Computed values

Boltzmann transport with scattering in proportion to the density of states (r2SCAN's bands fitted to HSE06's, with spin-orbit coupling) run on Al1 Cd1 In1 Te4 in I-4, No. 82, temperature: 900, bands: hse06, doping: 19 finished: Seebeck coefficient with 10¹⁹ electrons per cm³ at 900 K, with scattering in proportion to the density of states = -329 μV/K, Seebeck coefficient with 10¹⁹ holes per cm³ at 900 K, with scattering in proportion to the density of states = 358 μV/K
Boltzmann transport with scattering in proportion to the density of states (r2SCAN's bands fitted to HSE06's, with spin-orbit coupling) run on Ca2 Cd1 Sb2 in Pnma, No. 62, temperature: 900, bands: hse06, doping: 19 finished: Seebeck coefficient with 10¹⁹ electrons per cm³ at 900 K, with scattering in proportion to the density of states = -238 μV/K, Seebeck coefficient with 10¹⁹ holes per cm³ at 900 K, with scattering in proportion to the density of states = 198 μV/K